Computed values

Formula, Symmetry, Theory, Lattice constant a [angstrom], Unit-cell parameter c [angstrom], Crystallographic density D_x [g/cm^3], Mean distance to the closest neighbouring atom [angstrom], Shortest nearest-neighbor distance [angstrom]
trigonal MnCo, "P-3m1, #164", PBEsol, 2.440, 7.806, 9.393, 2.387, 2.387